1. α-quartz SiO₂ (P3₂21), Ge_Si-Naᵢ associate, μ_tot(q = 0) = 1 μB, μ_tot(q = -1) = 0 μB, q = 0 in a metastable atomic configuration: r²SCAN (remark: it has rearranged away from the named sites; one charge is never the lowest (negative U); this method missed its lab check) (0/-) CTL above the VBM 3.15 eV, (0/-) CTL below the CBM 3.45 eV
2. Sc(OH)₂(H₂O)-OSi(OH)₃ + HF₂⁻ reaction in water (Sc–O bond breaking, Sc silicate cluster model), pathway with the entering group first bound to the metal, at 1 M etchant with 3 more explicit waters: PBE0-D3(BJ)/SMD//B3LYP-D4 (remark: this method missed its lab check; the metal has fewer neighbors than in many solids, so may react far more easily than its film; the metal may hold too few waters; ωB97M-V's barriers on metals are below measured ones; forms with a further bridge, which can be much lower, were left out) ΔG‡(25 °C, largest rise from reactants or any earlier minimum) 38.2 kJ/mol, log10 of the per-bond transition state theory rate in s⁻¹ at 25 °C in 1 M etchant 6.1
3. the reaction (CH3)3CNH2* → (CH3)3CNH* + H* on Mo(110) precovered with 10.7 CO per nm², 1.12 nm² cell: optB88-vdW//rev-vdW-DF2 (remark: the same calculation in rev-vdW-DF2 missed its lab check on clean surfaces' barriers; it binds differently on the clean surface) change in transition-state energy from the clean surface, with both energies relative to the gas 1.67 eV
4. third transition state in the aqueous cleavage of the Si-O bond of Si(NH2)(OH)2-OSiH3 (a cluster model of silicon oxynitride) by HF2⁻ with NH4⁺, 3 further explicit waters, etchant at 1 mol/L, its parts already together, associative path; at this point: Si-O breaks: B3LYP-D4/C-PCM Si(central)–O(leaving) bond length 2.691 Å, unsigned wavenumber of the imaginary mode 98 cm^-1
5. B1 MgO, B_Mg-Sc_Mg associate, charge -1, spin 1/2, about Cs symmetry, nucleus: Mg with 6 O at 2.01 to 2.40 Å and 1 B at 2.33 Å, 2.33 Å from the atom with the most spin, mean of 2 alike: HSE06 (remark: the isotropic part lacks core polarization) isotropic HFCC of magnesium-25 -5.69 MHz, ²⁵Mg axial hyperfine parameter b (A∥ = a + 2b) -0.67 MHz
6. bixbyite In₂O₃, Ga_In-Oᵢ associate, charge +1, spin 1/2, on the In site with 6 O at a mean 2.19 Å, about C1 symmetry, nucleus: In with 6 O at 2.09 to 2.23 Å, 3.17 Å from the atom with the most spin: HSE06 indium-115 quadrupole coupling constant eQV_zz/h 178 MHz, quadrupolar asymmetry parameter η_Q 0.11, spin density integrated over the atom's Voronoi cell 0.000 electrons, local s-channel spin population (PAW-sphere projection) -0.001 electrons, net p-electron spin within the atom's projector augmented-wave sphere -0.001 electrons, N_d↑ − N_d↓ in the atom's PAW sphere 0.001 electrons
7. clean Y₂O₃(111) slab with the bixbyite structure, reaction YCl3* + N2H4(g) → YCl3(N2H4)* at a top Y atom (originally bonded to 5 O), surface area of 1.94 nm² per cell: ωB97M-V//r2SCAN+rVV10 (remark: not checked against measurements; a state may be metastable) ΔE of ligand uptake -0.66 eV
8. monoclinic HfO₂, Sr_Hf-Cuᵢ associate, charge +2, spin 1/2, about C1 symmetry, nucleus: Hf with 7 O at 2.03 to 2.26 Å, 3.12 Å from the atom with the most spin: DD-PBE0 on HSE06 geometries spin density integrated over the atom's Voronoi cell -0.004 electrons
9. Al (Fm-3m), dissolved Os: PBEsol on r2SCAN geometries (remark: the same calculation in r2SCAN missed its lab check on differences between solutes) equilibrium vacancy-mechanism diffusion activation energy Q, measured from its lowest-energy site 2.85 eV
10. corundum (Al₂O₃), C_Al-Ga_Al associate, charge +2, spin 1/2, about C1 symmetry, nucleus: Al with 5 O at 1.80 to 1.94 Å, 1.88 Å from the atom with the most spin: r2SCAN on HSE06 geometries ²⁷Al quadrupolar coupling constant 5.57 MHz, spin density integrated over the atom's Voronoi cell -0.004 electrons
11. zinc-blende InP (F-43m), Cd on In's site next to a vacancy of P, in its lowest form at each charge: r²SCAN lowest principal value of the force dipole tensor at defect charge q = +2, Fermi level at the top of the valence band (positive when it dilates the crystal) 8.0 eV, P_2 (principal elastic dipole components ordered P_1 ≤ P_2 ≤ P_3, positive = expansive), q = +2, E_F = E_VBM 10.7 eV, largest principal value of the elastic dipole tensor in charge state +2 with the Fermi level at the VBM (positive for lattice expansion) 10.7 eV
12. tetragonal Al₃Hf (I4/mmm), freestanding 1.88 nm thick membrane with (112) surface orientation, made, D0₂₂ structure, 8 atomic layers: PBEsol + non-self-consistent spin-orbit coupling on rescaled r2SCAN geometries electronic density of states at the Fermi energy, N(E_F) 0.365 states/(eV atom)
13. elementary step cyclo[C(CH₃)(O)CHCHCHCH]* + O* -> cyclo[C(CH₃)(O)CHCCHCH]* + OH* on the Rh(100) surface: r2SCAN+rVV10//rev-vdW-DF2 (remark: not checked against measurements) surface reaction energy ΔE, each adsorbate in its own cell 0.42 eV
14. clean tantalum (110) surface, ordered monolayer of the carboxylic acid C19H38O2 (R-COOH → RCOO* + ½ H2, R = octadecyl), molecular coverage 3.72 nm⁻², 2 per periodic cell: r2SCAN+rVV10 on rev-vdW-DF2 geometries (remark: this kind of calculation missed its lab check; such changes were mostly too negative; a carboxylate has bent over, and binds through its carbon too) change in work function after coating (Δφ) -1.48 eV
15. bilayer of BiTeBr (Te-Bi-Br from the bottom) in AbC BaC stacking, bottom-up stacking notation, uppercase anions: rev-vdW-DF2 (remark: not checked against measurements) valence band edge E_v relative to the vacuum above the top surface -6.680 eV
16. Pca2₁ ZrO₂ with 6.25% K on cation sites, compensated by vacancies on 4.69% of O sites, unstressed, disorder represented by a single Zr₃₀K₂O₆₁ quasirandom cell: HSE06 on r2SCAN+rVV10 geometries (remark: not checked against measurements; a more distorted form of the stress-free polar phase is lower) theoretical E_gap (counting any defect levels) 5.05 eV
17. NbF₅(ads) → NbF₄(ads) + F(ads) on NbSi₂(101̄2) (Si termination, H precoverage 9.8 nm⁻²), in-plane cell area 1.53 nm²: r2SCAN+rVV10//rev-vdW-DF2 (remark: the same calculation in rev-vdW-DF2 missed its lab check on clean surfaces' barriers; the layer rearranges into a higher form than its reference, and a lower one may exist) transition-state level on the energy profile, with the gas-phase reactant as zero -0.24 eV
18. O vacancy near the interface of HfO₂/SiO₂ on the (001) surface of Si, d = 0.4 Å into a-SiO₂ from the second SiO₂–HfO₂ interface (#3), site coordinated by 2 Hf and 1 Si: TASK (remark: one site in one model; not converged with the cell's size; the same calculation in HSE06 missed its lab check) effective U for charge state +1 -2.48 eV
19. Ge(111) surface with each topmost Ge atom bonded to one H atom, etch step (*Ge)SiH3 + HCl(g) → *GeH + SiH3Cl(g) (HCl breaking the last Si-Ge back bond), simulation cell of 1.25 nm²: r2SCAN+rVV10 (remark: its k-points omit Γ, so the gap may be too wide) E_LUMO of the reacted slab (E_vac = 0, any gas product removed) -3.20 eV
20. amorphous oxide of In and Zn in the atomic ratio 2:1, O atom (bonded to 3 In and 1 Zn at 2.08 to 2.15 Å), pristine structure from quench run 4: r2SCAN with semicore states (remark: such values missed their lab check; a learned potential made the glass) oxygen-17 quadrupolar coupling C_Q 2.60 MHz
21. reaction NiCp(NO)(g) + 2 SiH2I2(g) → NiSi(s) + CpH(g) + SiI4(g) + 1/2 H2(g) + 1/2 N2(g) + H2O(g): ωB97M(2) with measured sublimation enthalpies and rev-vdW-DF2's formation energy of the solid (remark: the same calculation in ωB97M-V missed its lab check) reaction enthalpy ΔH at T = 298 K -3.34 eV
22. gas-phase dissociative ionization e⁻ + SnCl3(OMe) → SnCl3⁺ + OCH3 + 2 e⁻: CCSD(T)//ωB97X-D3(BJ) (remark: not checked against measurements) minimum energy thermochemically required for the reaction at 0 K 11.86 eV
23. amorphous oxide of Ga and Zn in the atomic ratio 1:5, Ga atom (bonded to 4 O; 2.70 Å from the defect) at an O vacancy (charge +2; the missing O was bonded to 1 Ga and 2 Zn; nearest metals Zn at 2.0 Å, Zn at 2.7 Å, Ga at 2.7 Å, Zn at 2.8 Å and Zn at 3.0 Å): r²SCAN (remark: such values missed their lab check; a learned potential made the glass; includes a lasting rearrangement of the glass) ⁷¹Ga quadrupolar coupling constant C_Q 26.4 MHz, η_Q 0.47
24. wet-etch step in which HBr in water breaks the Ge-Se bond of the GeSe cluster model GeH₂(OH)-SeGeH₃, explicit solvation by 3 extra waters, 1 molar etchant in preassociated form, direct channel, not via an adduct: B3LYP-D4/C-PCM (remark: this method missed its lab check; the vibrations don't confirm a saddle) rise in G at 25 °C evaluated between the same two points as the ωB97M-V barrier 74.2 kJ/mol
25. Si(100)-(2×1), with one H on each dimer atom, band of the bend of CH bonded to two C (the 6th highest in wavenumber of 7 such; one mode per cell) at the reacting site after the step Si-H* + CoCp2 → Si-C5H5* + CoH(C5H5), 1.2 nm² cell: r2SCAN+rVV10 (remark: the product may have lower forms) harm. freq. 775 cm^-1
26. insertion BBr₃(g) + SiF₂(g) → BBr₂SiBrF₂(g): transition-state theory with Eckart tunneling on PBE0-D3(BJ)//ωB97X-D3(BJ) (remark: the same calculation in ωB97M-V missed its lab check on rates; may be far slower at low pressure) common logarithm of the high-pressure limiting rate coefficient in cm³ molecule⁻¹ s⁻¹ at 100 °C -13.7, common logarithm of the high-pressure limiting rate coefficient in cm³ molecule⁻¹ s⁻¹ at 200 °C -13.8, common logarithm of the high-pressure limiting rate coefficient in cm³ molecule⁻¹ s⁻¹ at 300 °C -13.8, common logarithm of the high-pressure limiting rate coefficient in cm³ molecule⁻¹ s⁻¹ at 400 °C -13.8
27. CF₂ on GaN(101̄0) with every top Ga capped by one OH and every top N capped by one H, intact molecule, surface coverage 1.01 nm^-2: RPBE-D3//r2SCAN+rVV10 (remark: not checked against measurements; at best metastable, as a reacted form is lower in r2SCAN+rVV10; a bond of the surface opens) ΔE_ads (negative means binding) -0.60 eV
28. InGaZnO₄:Sc (R3m) at a doping concentration of 7.7×10²⁰ cm⁻³ (6.25% of Zn replaced), layered Ga/Zn ordering, periodically repeated neutral impurities, r2SCAN lattice of the pure host crystal, spin-orbit coupling not included: r²SCAN (remark: the same calculation in HSE06 missed its lab check) rigid-band optical mass m*_opt along c of the undoped crystal at matched electron density 0.395 m₀, in-plane (⊥ c) electron optical mass for the rigid-band host at equal carrier concentration 0.389 m₀
29. BiSbTe3 (P2/m), F on Te's site, an ordered alloy, on the 1e site with 2 Sb + 4 Bi neighbours at a mean 3.23 Å: DD-RSH-CAM (remark: an unsure finite-size correction; spin-orbit coupling matters here, and is left out; a charge may not be stable; this method missed its lab check) (+/-) CTL above the VBM 0.38 eV, (+/-) CTL below the CBM 0.09 eV
30. amorphous oxide of In and Zn in the atomic ratio 5:1, O atom (bonded to 4 In; to 3 In without the defect; 2.89 Å from the defect) at interstitial H (charge -1; as H on metal; nearest metals Zn at 1.8 Å, In at 2.0 Å, In at 3.3 Å, In at 3.3 Å and In at 3.4 Å): LAK on r2SCAN geometries (remark: such values missed their lab check; a learned potential made the glass; usually not the lowest form at this charge) oxygen-17 quadrupolar coupling C_Q 2.88 MHz
31. solid Ga2(tmeda)(Me)6, P21/c molecular crystal with 2 formula units in the primitive unit cell: rev-vdW-DF2 (remark: this method missed its lab check on differences between like compounds; melting and decomposition are ignored; this method overstates metal-organics' vapor pressures, on average over tenfold; a very soft mode may overstate the entropy and pressure; this functional's sublimation energies depend on the pseudopotentials) decimal logarithm of the saturated vapour pressure in Pa at 50 °C -0.6, decimal logarithm of the saturated vapour pressure in Pa at 100 °C 1.9
32. C₆H₆_ads on platinum (111): RPBE//rev-vdW-DF2 (remark: the same calculation in rev-vdW-DF2 missed its lab check) binding energy to the surface (negative if bound) -0.23 eV, E_form using CH₄ gas and H₂ gas as references 6.76 eV